Computed values

Within RPBE//r2SCAN+rVV10, the reaction NH3(g) → N(surface) + 3/2 H2(g) on N/Cu(100) with 1.0 N atoms nm⁻² adsorbed on the originally clean surface (1.01 nm² supercell) (remark: r2SCAN+rVV10 missed its lab check) is found to have a mean reaction energy between zero coverage and this coverage of 1.79 eV.
the surface formed by adsorbing HF on bare MgO(100) at an areal density of 8.5 nm⁻² (1.41 nm² supercell) was studied in r2SCAN+rVV10 (remark: a rebuilt layer, which a real surface needn't reach; from a provisional projection), where its ICOHP before modification, averaged over the intact back bonds between O and lifted surface Mg bound to 3 added F equals -1.41 eV and its mean ICOHP of unbroken Mg–O backbonds after surface modification (lifted surface Mg bound to 3 added F) equals -1.44 eV.
A Ga atom (bonded to 4 O; 3.37 Å from the defect) at interstitial H (charge +1; as a hydroxyl; nearest metals Zn at 2.4 Å, In at 2.6 Å, In at 2.6 Å, Ga at 2.9 Å and Ga at 3.0 Å) in a-In–Ga–Zn–O with cation ratio In:Ga:Zn = 1:2:1 was studied in DFT-r2SCAN (remark: such values missed their lab check; a learned potential made the glass; the sign means little, as η is near 1), where its ⁷¹Ga C_Q equals 12.7 MHz and its quadrupolar asymmetry parameter ηQ equals 0.91.
The reaction Ta-O + H2 → Ta-H + H-O of one molecule with one Ta-O bond in Ta₂O₅ (amorphous) (one scissile bond of 1.92 Å selected for a low-lying transition state, with 5 O around the target Ta and 2 Ta around the leaving O, whose other bond is at 132° to it) was studied in PBE0-D3(BJ) on r2SCAN+rVV10 geometries (remark: the same calculation in r2SCAN+rVV10 missed its lab check on reaction energies; a learned potential made the glass; the search is unsure in glasses with a metal; reducing the cations instead may be far more favourable; the attacked bond doesn't fully break), where its energy of the product minus that of the free molecule plus the empty glass equals 0.29 eV.
Within ωB97M-V//r2SCAN+rVV10, the reaction Mo(CO)6 → Mo(CO)5* + CO at a full inhibitor layer of butanoic acid (bound by nPrCOOH + NH2* → C4H7O2* + NH3; 4.3 per nm²), less one molecule per cell, on amorphous Si₃N₄ with surface densities of 4.3 NH₂ and 4.3 NH per nm² (surface cell area 1.16 nm²) (remark: not checked against measurements; its edge-sharing tetrahedra may be unusually reactive; one patch of a glass that a learned potential made; the slab has a lower form) is found to have a ΔE, separated reactants → adsorbed products of 0.73 eV.
Within PBEsol ΔSCF on r2SCAN+rVV10 geometries, a C atom (bonded to H and 2 C) of intact adsorbed acetylacetone (enol) on bare Al(111) surface (areal coverage of 0.91 per square nanometer) (remark: its lab check passed, but had no case like this) is found to have a C 1s core-level binding energy relative to EF (calibrated against one experimental peak) of 284.21 eV.
Within DD-RSH-CAM, silver in an interstitial position in bixbyite In₂O₃ (No. 206) (remark: a lower state may be missing; the carriers may be the host's own; a charge may not be stable; a further charge may be stable; this method missed its lab check) is found to have a q_max (stable charge states) of 3 e.
Within r2SCAN on r2SCAN+rVV10 geometries, an O atom (bonded to C and Si; one of 3 alike) of gaseous (3-aminopropyl)triethoxysilane (APTES) (molecule in vacuo) is found to have a Q_Bader of O (ground state) of -1.38 e, a net Bader charge of the core-ionized oxygen atom, core-hole charge included of -0.78 e and a max–min spread in initial-state O 1s chemical shifts among like atoms of 0.12 eV.
Within ωB97X-D3(BJ), gaseous RuCl3⁻ (quintet, anion of: ruthenium trichloride) is found to have a stockholder (Hirshfeld) charge on Ru of 0.29 e, a net charge on each Cl atom from Hirshfeld population analysis of -0.43 e, a Hirshfeld atomic spin population of ruthenium of 3.30 and a per-atom Cl Hirshfeld spin population of 0.23.
An ordered monolayer of the thiol C11H22S (R-SH → RS* + H*, R = undec-10-enyl, H* on a surface anion) on bare (-111)-oriented monoclinic HfO₂ surface (2-molecule cell, 4.58 molecules/nm²) was studied in rev-vdW-DF2 (remark: this kind of calculation missed its lab check; protons moved, so the layer isn't quite the equation's product), where its monolayer thickness (top atom of the uncoated surface to top atom of the molecules, excluding H) equals 11.8 Å.
Within r2SCAN+rVV10, a shorted capacitor of tetragonal (P4mm) BaTiO3 (001) between Ag(001) electrodes (16 cation planes thick, ending in TiO2 below and BaO above, fcc Ag strained to fit the film, abrupt single-domain model, polarized toward the top interface, reached by spontaneous reversal from the opposite polarity, at the interface that the polarization points away from) (remark: not checked against measurements) is found to have a vertical distance between the outermost film cations and the electrode's surface plane of 2.50 Å, an out-of-plane buckling of the electrode's atomic layer adjacent to the film of 0.00 Å, a Bader charge summed over the near half of the electrode, per interface area of 1.28 e/nm², a mean Bader charge q_Bader of the film's outermost O of -1.23 e and a furthest extent of the film's oxygen beyond its last cation layer towards the electrode of 0.17 Å.
The mean line of the regular Ti atoms inside the electrode in a stack of TiN(111)/o-Hf₀.₅Zr₀.₅O₂/TiN(111) capacitor was studied in r2SCAN ΔSCF (remark: one small model of the interface), where its Ti 2p3/2 core-level binding energy referenced to EF and calibrated against one experimental peak equals 455.11 eV.
Within r2SCAN+rVV10, a slab model of the tetragonal ZrO₂ (101) surface (P42/nmc, free-standing, 6 cation layers) (1 Sr on Zr sites and 1 O vacancy per 45 Å² cell, dopants in the innermost layers, clean surfaces, indices of the 3.6 × 3.6 × 5.2 Å bulk cell) (remark: not checked against measurements; the doped film is only metastable; the k-mesh can miss a band edge) is found to have an E_vac − E_VBM at the surface with the higher E_vac of 7.17 eV, an IE (lower-E_vac face) of 7.02 eV, an E_vac − E_CBM at the surface with the higher vacuum level of 2.84 eV, an electron affinity (E_vac − EC), lower-E_vac surface of 2.69 eV and a calculated bandgap energy (counting any surface states) of 4.3 eV.
Within detailed balance with unit sticking on optB88-vdW//rev-vdW-DF2, MeCpH adsorbed on Rh(211) (MeCpH: 1-methylcyclopentadiene) (remark: the same calculation in rev-vdW-DF2 missed its lab check on binding energies) is found to have a log10 k_des (s⁻¹) at 200 °C of -11.2, a log10 k_des (s⁻¹) at 300 °C of -6.1 and a log10 k_des (s⁻¹) at 400 °C of -2.5.
Within CCSD(T)//ωB97X-D3(BJ), the gas-phase bond fission of Si(CF₃)Cl₃ yielding Si(CF₃)Cl₂ + Cl (remark: not checked against measurements) is found to have a BDE at 0 K of 4.75 eV.
Within r2SCAN+rVV10, polar orthorhombic (Pca21) HfO2 with La on 6.25% of the cation sites and compensating vacancies on 1.56% of the O sites ((111) film at -3% biaxial strain, one quasi-random Hf30La2O63 cell, single domain, axis 1 the long one and 3 along the polarization as counted from fluorite) is found to have an e33^clamped-ion of 0.60 C/m², a relaxed-ion minus clamped-ion piezoelectric constant e33 of -2.54 C/m² and an unrelaxed-ion elastic constant C33 of 478 GPa.
an isolated pair of neutral Al and Hg atoms (lowest electronic state found, head-on collision, by centre-of-mass energy) was studied in scalar-relativistic MP2 (remark: not checked against measurements), where its closest-approach distance at 1 eV equals 2.128 Å, its closest-approach distance at 3 eV equals 1.904 Å, its closest-approach distance at 10 eV equals 1.618 Å, its closest-approach distance at 30 eV equals 1.347 Å, its closest-approach distance at 100 eV equals 1.062 Å and its closest-approach distance at 300 eV equals 0.816 Å.
Within r2SCAN+rVV10, the etch step *IrF4 + *F → IrF5(g) (the Ir is an adatom, and takes F from the terrace) on Ir(111) with a terrace F coverage of 8.8 nm⁻² (1.02 nm² supercell) (remark: its electronic state is in doubt) is found to have a ΔE_ZPE for the forward barrier, taken from the beginning of the path of -0.02 eV.
A native gallium interstitial in monoclinic Ga₂O₃ (charge +2, spin 1/2, about Cs symmetry, nucleus: Ga with 4 O at 1.82 to 2.13 Å and 1 Ga at 2.49 Å, part of the defect and with the most spin) was studied in DFT-HSE06 (remark: this charge is never the stable one), where its e²qQ/h for ⁶⁹Ga equals -17.9 MHz, its electric field gradient asymmetry parameter equals 0.60, its net unpaired spin inside the atomic Voronoi polyhedron equals 0.288 electrons, its l = 0 projected spin population in the atom's PAW sphere equals 0.112 electrons, its atomic p spin population ρp (PAW sphere) equals 0.099 electrons and its d-orbital spin population in the atom's PAW sphere equals 0.024 electrons.
AsH3 adsorbed on bare Si0.5Ge0.5(100), with buckled dimers (p(2×2)) (1.22 nm² cell) was studied in r2SCAN+rVV10 (remark: one random arrangement of the alloy), where its d(As_ads–Si_surf), shortest equals 2.42 Å.
Within DFT-r2SCAN, interfacial Hf at coincident Cu(111)/Ru(0001) (substituting on the most open Cu site, one solute atom per 0.72 nm², matched at 13:12 surface cells, rotated by 16.1°, Ru strained by -2.7% and -2.7%) (remark: not checked against measurements; an idealized interface, with no sites tried inside the Ru) is found to have a segregation energy ΔE_seg from a bulk Cu substitutional site (negative if bound) of -0.99 eV.
Within DFT-HSE06, C on O's site next to interstitial H in alpha-Al2O3 (R-3c) (charge 0, spin 1/2, about C1 symmetry, nucleus: Al with 5 O at 1.83 to 2.04 Å and 1 C at 2.08 Å, 2.08 Å from the atom with the most spin) (remark: the isotropic part lacks core polarization) is found to have an isotropic hyperfine parameter a for ²⁷Al of 73.2 MHz and a ²⁷Al anisotropic hyperfine constant b (A∥ = a + 2b) of 10.4 MHz.
Within HSE06 on r2SCAN+rVV10 geometries, polar orthorhombic Hf₀.₅Zr₀.₅O₂ (space group 29) with cation-site Mg at 3.12% and compensating O vacancies on 1.56% of the O sublattice (no applied stress, one quasirandom Zr₁₆Hf₁₅MgO₆₃ supercell, lowest-energy route found for polarity inversion of 32 f.u., path unconstrained) is found to have a calculated bandgap energy (at the transition state) of 5.7 eV.
A surface Cl atom (bonded to Sn of the adsorbate; 0.3 Å below the adsorbate-free surface's top heavy atom) beside reacted Sn(NMe2)4 (split into C4H12Cl2N2Sn (with Cl2 from the slab, with no bond to the surface) and 2 × C2H6N (on Si)) on chlorine-passivated Si(100)-2×1 surface with a single Cl on every dimer atom (areal coverage of 0.85 per square nanometer) was studied in PBEsol ΔSCF on r2SCAN+rVV10 geometries (remark: its lab check passed, but had no case like this; other products may be lower), where its Cl 2p3/2 binding energy (referenced to the vacuum level of the adsorbate-free surface, calibrated to one measured line) equals 203.92 eV.
The reaction O-Zr(C5H5)(NMe2)2* → O-ZrH(C5H5)(NMe2)* + MeN=CH2 (β-hydride elimination; following O-H* + ZrCp(NMe2)3 → O-Zr(C5H5)(NMe2)2* + HNMe2; the grafted Zr is bonded to one O of the surface) on SiO₂(101) surface (α-cristobalite) bearing 4.9 OH/nm² as single silanols (1.63 nm² supercell) was studied in r2SCAN+rVV10 (remark: not checked against measurements), where its reaction energy to the separated products equals 2.45 eV, its reaction energy to separated products at the most favorable site found equals 2.35 eV, its pre-desorption reaction energy (to adsorbed products) equals 1.76 eV and its E_des (product) equals 0.69 eV.
The reaction Si-N + H2 → Si-H + H-N of one molecule with one Si-N bond in amorphous Si₃₆N₂₂C₂₈H₅₄ (SiCN:H, [H] = 39 at.%) (local environment of one bond chosen for a low-lying saddle point: length 1.75 Å, target Si attached to 2 N and 2 C, departing N attached to 1 H and 2 Si at 108° and 115° relative to the bond) was studied in r2SCAN+rVV10 (remark: barely checked against measurements; the glass is a bond-switching model; probably about 0.2 eV too low, to judge by coupled cluster on molecules; the highest of 2 saddles; the attacked bond doesn't fully break), where its ΔE‡ (relative to the separated gas molecule and glass) equals 1.57 eV and its activation energy relative to the molecule's lowest-energy state next to the bond equals 1.68 eV.
Within LAK + a wind-force scattering model, the jump of one host Si atom into a neighboring Si vacancy in LuSi (Cmcm) (3.75 Å jump with fractional vector 0, 0, -1) (remark: the same calculation in r2SCAN missed its lab check; its sign is often wrong in transition metals) is found to have an electron-wind coefficient K = Z*_wind ρ for current along the jump (negative for a push along the electron flow) of -163 micro-ohm cm.
Within rev-vdW-DF2 with HSE06 band edges, a gallium substitutional on cadmium in hexagonal CdS (chemical potentials referenced to the elemental phases) (remark: not checked against measurements) is found to have an E_form (EF at midgap) of -0.52 eV and a stable charge state q at midgap EF of 1 e.
Within DFT-r2SCAN, an In atom (with a share of the trapped electrons; neighbours O at 2.03, 2.23, 2.25, 2.25 and 2.30 Å; nearest metal Zn at 2.79 Å; 2.03 Å from the defect) at an O vacancy (charge 0; the missing O was bonded to 3 In and 1 Zn; nearest metals Zn at 1.6 Å, In at 2.0 Å, In at 2.2 Å, In at 2.4 Å and In at 3.6 Å) in a-In–Ga–Zn–O with cation ratio In:Ga:Zn = 5:1:3 (remark: such values missed their lab check, which had only other elements; a learned potential made the glass; it may ionize in a larger cell) is found to have a ¹¹⁵In C_Q of -163 MHz and a quadrupolar asymmetry parameter ηQ of 0.62.
gaseous CHClBr2 (name: dibromochloromethane) was studied in PBE0-D3(BJ)//ωB97X-D3(BJ), where its IE_v equals 10.25 eV.
the dissociation step *CCHCC → *CHC + *C2 on the (10-15) facet of Ru was studied in optB88-vdW//rev-vdW-DF2 (remark: the same calculation in rev-vdW-DF2 missed its lab check), where its transition-state energy relative to the adsorbed reactant equals 0.61 eV.
BiAlO₃ perovskite (relaxed to zero stress, R3c symmetry, referred to the pseudocubic cell with a ≤ b ≤ c) was studied in DFT (LDA) (remark: not checked against measurements), where its average cation–anion–cation bond angle between linked octahedra equals 163.2 deg and its largest cell-angle deviation Δθ_max from 90° equals 0.3 deg.